Computed values

* gas-phase dissociation Ti(NCO)(NMe2)3 → Ti(NMe2)3 + NCO: B2GP-PLYP-D3(BJ)//ωB97X-D3(BJ) (remark: not checked against measurements) BDE at 0 K 5.33 eV